Relaxed structures from a DFT study of Me-amd adsorbed on Al-terminated Ni2Al3(10-11)

They can include metastable forms and reference structures, such as a clean host or a free molecule. Learned potentials proposed many of the starting structures, and made any amorphous part.

A slab (Al60C4H9N2Ni30), relaxed in rev-vdW-DF2 with the first 50 atoms held:
105
Lattice="11.7163 0 0 -5.5533 10.3166 0 0 0 27.5" pbc="T T F"
Al 5.361 1.13 6
Al 1.908 3.193 6
Al -1.546 5.256 6
Al 6.716 7.32 6
Al 3.262 9.383 6
Al 2.685 0.572 6.108
Al 8.154 1.882 6.054
Al -0.769 2.635 6.108
Al 4.7 3.946 6.054
Al 7.493 4.698 6.108
Al 1.246 6.009 6.054
Al 4.039 6.762 6.108
Al -2.208 8.072 6.054
Al 0.585 8.825 6.108
Al 6.055 10.136 6.054
Ni 9.837 0.777 7.418
Ni 6.383 2.841 7.418
Ni 2.929 4.904 7.418
Ni -0.524 6.967 7.418
Ni -3.978 9.031 7.418
Ni 7.162 0.221 7.528
Ni 3.708 2.284 7.528
Ni 0.254 4.348 7.528
Ni -3.2 6.411 7.528
Ni 5.063 8.474 7.528
Al 2.598 0.427 8.839
Al -0.856 2.49 8.839
Al 7.407 4.553 8.839
Al 3.953 6.617 8.839
Al 0.499 8.68 8.839
Al 5.391 1.179 8.892
Al 8.184 1.932 8.946
Al 1.937 3.243 8.892
Al 4.73 3.995 8.946
Al -1.517 5.306 8.892
Al 1.276 6.059 8.946
Al 6.746 7.369 8.892
Al -2.178 8.122 8.946
Al 3.292 9.433 8.892
Al 6.085 10.185 8.946
Ni 7.074 0.074 10.257
Ni 3.62 2.138 10.257
Ni 0.166 4.201 10.257
Ni -3.287 6.264 10.257
Ni 4.975 8.328 10.257
Ni 0.945 1.582 10.366
Ni 9.207 3.645 10.366
Ni 5.753 5.708 10.366
Ni 2.299 7.771 10.366
Ni -1.155 9.835 10.366
Al 4.645 3.883 11.637
Al -2.241 7.99 11.639
Al 6.013 10.05 11.632
Al 2.615 0.435 11.71
Al 5.41 1.245 11.735
Al 8.105 1.792 11.652
Al -0.827 2.532 11.732
Al 1.979 3.289 11.739
Al 7.414 4.571 11.7
Al -1.5 5.356 11.749
Al 1.185 5.913 11.692
Al 3.957 6.635 11.715
Al 3.329 9.468 11.749
Al 6.773 7.406 11.78
Al 0.519 8.727 11.755
Ni 9.879 0.854 13.237
Ni 0.826 1.387 13.189
Ni 9.105 3.457 13.187
Ni 5.642 5.516 13.222
Ni 2.169 7.615 13.207
Ni 6.435 2.942 13.258
Ni 2.95 5.012 13.296
Ni -0.444 7.012 13.257
Ni -3.917 9.113 13.283
Ni -1.259 9.622 13.257
Al 2.758 0.726 14.428
Al 5.434 1.072 14.393
Al 1.765 3.252 14.391
Al 4.47 3.596 14.373
Al 7.596 4.808 14.434
Al -1.417 5.161 14.423
Al 4.082 6.872 14.445
Al -2.383 7.697 14.374
Al 3.177 9.41 14.425
Al 5.86 9.835 14.395
Al 8.02 1.662 14.46
Al -0.785 2.6 14.533
Al 6.698 7.304 14.494
Al 1.209 5.934 14.694
Al 0.522 8.735 14.664
N 1.396 6.294 16.608
N 0.386 8.402 16.585
H -0.937 10.024 16.702
H 2.26 4.391 16.769
C 0.941 7.379 17.251
C 2.009 5.238 17.42
C -0.287 9.442 17.372
H 0.425 10.152 17.83
H 2.95 5.57 17.894
H 1.328 4.864 18.201
H -0.929 9.015 18.157
C 1.066 7.44 18.754
H 2.037 7.046 19.076
H 0.972 8.46 19.134
H 0.29 6.821 19.235

A slab (Al60C4H9N2Ni30), relaxed in rev-vdW-DF2 with the first 50 atoms held:
105
Lattice="11.7163 0 0 -5.5533 10.3166 0 0 0 27.5" pbc="T T F"
Al 5.361 1.13 6
Al 1.908 3.193 6
Al -1.546 5.256 6
Al 6.716 7.32 6
Al 3.262 9.383 6
Al 2.685 0.572 6.108
Al 8.154 1.882 6.054
Al -0.769 2.635 6.108
Al 4.7 3.946 6.054
Al 7.493 4.698 6.108
Al 1.246 6.009 6.054
Al 4.039 6.762 6.108
Al -2.208 8.072 6.054
Al 0.585 8.825 6.108
Al 6.055 10.136 6.054
Ni 9.837 0.777 7.418
Ni 6.383 2.841 7.418
Ni 2.929 4.904 7.418
Ni -0.524 6.967 7.418
Ni -3.978 9.031 7.418
Ni 7.162 0.221 7.528
Ni 3.708 2.284 7.528
Ni 0.254 4.348 7.528
Ni -3.2 6.411 7.528
Ni 5.063 8.474 7.528
Al 2.598 0.427 8.839
Al -0.856 2.49 8.839
Al 7.407 4.553 8.839
Al 3.953 6.617 8.839
Al 0.499 8.68 8.839
Al 5.391 1.179 8.892
Al 8.184 1.932 8.946
Al 1.937 3.243 8.892
Al 4.73 3.995 8.946
Al -1.517 5.306 8.892
Al 1.276 6.059 8.946
Al 6.746 7.369 8.892
Al -2.178 8.122 8.946
Al 3.292 9.433 8.892
Al 6.085 10.185 8.946
Ni 7.074 0.074 10.257
Ni 3.62 2.138 10.257
Ni 0.166 4.201 10.257
Ni -3.287 6.264 10.257
Ni 4.975 8.328 10.257
Ni 0.945 1.582 10.366
Ni 9.207 3.645 10.366
Ni 5.753 5.708 10.366
Ni 2.299 7.771 10.366
Ni -1.155 9.835 10.366
Al 8.113 1.791 11.634
Al 4.647 3.852 11.619
Al 1.199 5.928 11.648
Al 2.607 0.425 11.706
Al -0.855 2.508 11.689
Al 7.416 4.56 11.685
Al 3.977 6.66 11.73
Al -2.275 7.991 11.654
Al 0.509 8.691 11.71
Al 5.99 10.034 11.688
Al 5.418 1.213 11.764
Al 1.958 3.278 11.759
Al -1.491 5.354 11.761
Al 6.763 7.404 11.798
Al 3.312 9.477 11.788
Ni 0.862 1.448 13.148
Ni 5.631 5.508 13.142
Ni 9.915 0.865 13.236
Ni 9.085 3.491 13.174
Ni 2.951 4.939 13.238
Ni 2.23 7.587 13.239
Ni -1.244 9.642 13.198
Ni 6.46 2.896 13.252
Ni -0.504 7.068 13.283
Ni -3.987 9.126 13.307
Al 2.765 0.658 14.437
Al 8.051 1.606 14.413
Al -0.753 2.739 14.431
Al 4.54 3.622 14.368
Al 7.498 4.793 14.425
Al 1.064 5.743 14.419
Al -2.425 7.838 14.448
Al 5.404 1.086 14.466
Al 1.881 3.174 14.484
Al -1.594 5.268 14.463
Al 3.981 6.606 14.506
Al 6.598 7.336 14.539
Al 0.666 8.879 14.47
Al 3.356 9.361 14.53
Al 6.05 10.217 14.633
N 5.072 7.352 15.908
C 4.535 8.774 16.208
N 5.609 9.735 16.34
H 5.769 5.538 16.761
C 5.339 6.495 17.096
H 2.768 8.019 17.256
C 3.582 8.748 17.405
H -4.492 8.825 17.44
H 0.949 0.28 17.517
C -5.208 9.675 17.483
H 3.124 9.742 17.524
H 4.414 6.272 17.652
H 6.057 6.965 17.783
H 4.082 8.497 18.357
H 5.962 9.608 18.439

A slab (Al60C4H9N2Ni30), relaxed in rev-vdW-DF2 with the first 50 atoms held:
105
Lattice="11.7163 0 0 -5.5533 10.3166 0 0 0 27.5" pbc="T T F"
Al 5.361 1.13 6
Al 1.908 3.193 6
Al -1.546 5.256 6
Al 6.716 7.32 6
Al 3.262 9.383 6
Al 2.685 0.572 6.108
Al 8.154 1.882 6.054
Al -0.769 2.635 6.108
Al 4.7 3.946 6.054
Al 7.493 4.698 6.108
Al 1.246 6.009 6.054
Al 4.039 6.762 6.108
Al -2.208 8.072 6.054
Al 0.585 8.825 6.108
Al 6.055 10.136 6.054
Ni 9.837 0.777 7.418
Ni 6.383 2.841 7.418
Ni 2.929 4.904 7.418
Ni -0.524 6.967 7.418
Ni -3.978 9.031 7.418
Ni 7.162 0.221 7.528
Ni 3.708 2.284 7.528
Ni 0.254 4.348 7.528
Ni -3.2 6.411 7.528
Ni 5.063 8.474 7.528
Al 2.598 0.427 8.839
Al -0.856 2.49 8.839
Al 7.407 4.553 8.839
Al 3.953 6.617 8.839
Al 0.499 8.68 8.839
Al 5.391 1.179 8.892
Al 8.184 1.932 8.946
Al 1.937 3.243 8.892
Al 4.73 3.995 8.946
Al -1.517 5.306 8.892
Al 1.276 6.059 8.946
Al 6.746 7.369 8.892
Al -2.178 8.122 8.946
Al 3.292 9.433 8.892
Al 6.085 10.185 8.946
Ni 7.074 0.074 10.257
Ni 3.62 2.138 10.257
Ni 0.166 4.201 10.257
Ni -3.287 6.264 10.257
Ni 4.975 8.328 10.257
Ni 0.945 1.582 10.366
Ni 9.207 3.645 10.366
Ni 5.753 5.708 10.366
Ni 2.299 7.771 10.366
Ni -1.155 9.835 10.366
Al 8.105 1.801 11.628
Al 4.657 3.854 11.645
Al 1.19 5.93 11.622
Al -2.262 7.993 11.647
Al 6.009 10.056 11.62
Al 2.615 0.462 11.739
Al -0.834 2.51 11.719
Al 7.42 4.572 11.726
Al 3.966 6.636 11.694
Al 0.506 8.7 11.709
Al 5.422 1.212 11.798
Al 1.955 3.295 11.751
Al -1.499 5.343 11.765
Al 6.766 7.407 11.763
Al 3.312 9.464 11.781
Ni 9.881 0.852 13.248
Ni 0.836 1.36 13.237
Ni 9.105 3.45 13.194
Ni 2.975 5.009 13.217
Ni 5.643 5.525 13.193
Ni -0.478 7.028 13.245
Ni 2.182 7.573 13.179
Ni -3.933 9.092 13.243
Ni -1.265 9.687 13.231
Ni 6.408 2.904 13.299
Al 5.831 9.765 14.34
Al 7.976 1.582 14.361
Al 1.947 3.145 14.43
Al 4.514 3.707 14.413
Al 1.069 5.689 14.385
Al 4.093 6.854 14.438
Al -2.338 7.822 14.419
Al 0.607 8.861 14.445
Al -0.711 2.695 14.473
Al 7.51 4.705 14.492
Al -1.583 5.235 14.471
Al 6.756 7.256 14.463
Al 3.194 9.364 14.503
Al 2.654 0.518 14.589
Al 5.302 1.131 14.62
N 2.814 0.403 16.516
H 0.728 0.271 16.624
N 5.051 1.062 16.578
H 6.846 2.111 16.805
C 3.948 0.629 17.199
C 1.6 0.087 17.271
C 6.194 1.457 17.404
H -3.995 9.346 17.585
H 6.8 0.591 17.723
H 1.475 0.733 18.154
H 5.89 2.034 18.29
C 3.971 0.392 18.691
H 4.972 0.106 19.028
H -2.278 9.91 18.972
H 3.677 1.3 19.244

A slab (Al60C4H9N2Ni30), relaxed in rev-vdW-DF2 with the first 50 atoms held:
105
Lattice="11.7163 0 0 -5.5533 10.3166 0 0 0 27.5" pbc="T T F"
Al 5.361 1.13 6
Al 1.908 3.193 6
Al -1.546 5.256 6
Al 6.716 7.32 6
Al 3.262 9.383 6
Al 2.685 0.572 6.108
Al 8.154 1.882 6.054
Al -0.769 2.635 6.108
Al 4.7 3.946 6.054
Al 7.493 4.698 6.108
Al 1.246 6.009 6.054
Al 4.039 6.762 6.108
Al -2.208 8.072 6.054
Al 0.585 8.825 6.108
Al 6.055 10.136 6.054
Ni 9.837 0.777 7.418
Ni 6.383 2.841 7.418
Ni 2.929 4.904 7.418
Ni -0.524 6.967 7.418
Ni -3.978 9.031 7.418
Ni 7.162 0.221 7.528
Ni 3.708 2.284 7.528
Ni 0.254 4.348 7.528
Ni -3.2 6.411 7.528
Ni 5.063 8.474 7.528
Al 2.598 0.427 8.839
Al -0.856 2.49 8.839
Al 7.407 4.553 8.839
Al 3.953 6.617 8.839
Al 0.499 8.68 8.839
Al 5.391 1.179 8.892
Al 8.184 1.932 8.946
Al 1.937 3.243 8.892
Al 4.73 3.995 8.946
Al -1.517 5.306 8.892
Al 1.276 6.059 8.946
Al 6.746 7.369 8.892
Al -2.178 8.122 8.946
Al 3.292 9.433 8.892
Al 6.085 10.185 8.946
Ni 7.074 0.074 10.257
Ni 3.62 2.138 10.257
Ni 0.166 4.201 10.257
Ni -3.287 6.264 10.257
Ni 4.975 8.328 10.257
Ni 0.945 1.582 10.366
Ni 9.207 3.645 10.366
Ni 5.753 5.708 10.366
Ni 2.299 7.771 10.366
Ni -1.155 9.835 10.366
Al 8.091 1.81 11.637
Al 4.666 3.856 11.637
Al 2.614 0.431 11.703
Al -0.844 2.51 11.696
Al 1.964 3.281 11.74
Al 1.17 5.916 11.651
Al 3.965 6.636 11.696
Al -2.257 7.99 11.666
Al 0.495 8.696 11.703
Al 3.314 9.474 11.74
Al 6.01 10.024 11.651
Al 5.415 1.22 11.792
Al 7.446 4.62 11.788
Al -1.509 5.355 11.783
Al 6.785 7.399 11.784
Ni 0.854 1.418 13.106
Ni 2.198 7.615 13.106
Ni 9.886 0.815 13.212
Ni 9.102 3.45 13.168
Ni 2.941 4.965 13.212
Ni 5.631 5.522 13.168
Ni -1.26 9.658 13.232
Ni -0.474 7.046 13.28
Ni -3.933 9.112 13.281
Ni 6.455 2.959 13.368
Al 8.021 1.566 14.413
Al 1.771 3.243 14.429
Al 4.485 3.677 14.412
Al 3.37 9.287 14.429
Al 2.703 0.678 14.458
Al 5.352 1.112 14.5
Al -0.778 2.542 14.462
Al -1.31 5.093 14.47
Al 1.195 5.91 14.494
Al 3.962 6.71 14.462
Al 6.462 7.448 14.471
Al -2.359 7.818 14.472
Al 0.67 8.891 14.459
Al 5.992 10.042 14.494
Al 7.548 4.782 14.673
N -2.529 5.249 15.931
N 7.179 6.442 15.927
C -3.063 6.636 16.089
H 5.346 5.971 16.845
H 9.66 3.419 16.855
C 6.371 6.246 17.145
C -2.299 4.454 17.151
C -2.645 7.348 17.367
H -1.548 7.456 17.402
H -3.082 8.36 17.399
H -1.44 4.836 17.73
H 6.299 7.174 17.739
H 8.538 4.414 17.811
H 6.756 5.443 17.791
H -2.957 6.822 18.286
